Within TPSS, a sheet of hafnium disulfide (HfS2) is found to have an E_vac − E_VBM of 6.49 eV.
A sheet of Ge3H (with F for the outermost H) was studied in MS2, where its E_vac − E_VBM equals 7.26 eV.
Within DFT-HSE06, a sheet of ordered W0.5Mo0.5Te2 (No. 59) (1 layer) is found to have an E_vac − E_VBM of 5.09 eV.
wurtzite indium nitride(10-10) surface (6.1 Å film) was studied in DFT-PBEsol, where its E_vac − E_VBM equals 5.21 eV.
Within DFT-r2SCAN, neutral sulfur on the selenium site in a sheet of ordered SnSe0.5S1.5 (36-atom cell) is found to have an E_vac − E_VBM of 6.85 eV.
ZnInAlO4(11-20) surface (No. 160) (4.9 Å film) was studied in DFT-HSE06, where its E_vac − E_VBM equals 6.59 eV.
Within DFT-PBE, the (11-20) surface of Li2TaNbO6 (R-3) (7.8 Å film) is found to have an E_vac − E_VBM of 6.91 eV.
A sheet of Bi2Sb2SeTe5 was studied in DFT-PBE (remark: doubtful), where its E_vac − E_VBM equals 5.16 eV.
Within HSE06@PBE, rock-salt strontium oxide(001) surface (7.7 Å film) is found to have an E_vac − E_VBM of 4.85 eV.
Within DFT-PBE, neutral sulfur on the platinum site in a sheet of platinum disulfide (PtS2) (under +2% of biaxial strain in its plane, 36-atom cell) is found to have an E_vac − E_VBM of 5.60 eV.
Within PBEsol0, ordered Si0.5Ge0.5(11-20) surface (No. 187) (11.7 Å film, hydrogen-capped) is found to have an E_vac − E_VBM of 5.15 eV.
A sheet of ordered Zr0.5Ti0.5Se2 was studied in DFT-PBEsol, where its E_vac − E_VBM equals 5.35 eV.
Within DFT-PBE, Sn2GeSeTe2(11-20) surface (No. 156) (8.7 Å film) is found to have an E_vac − E_VBM of 4.71 eV.
A (11-20) slab of yttrium orthoaluminate (YAlO3) (No. 167) (8.0 Å film) was studied in DFT-r2SCAN, where its E_vac − E_VBM equals 6.71 eV.
Within DFT-PBE, the (100) surface of Fe2GaAs (P21) (4.5 Å film) (remark: doubtful) is found to have an E_vac − E_VBM of 4.38 eV.
InGa2Al2Sb5(11-20) surface (No. 160) (4.5 Å film) was studied in DFT-r2SCAN, where its E_vac − E_VBM equals 5.17 eV.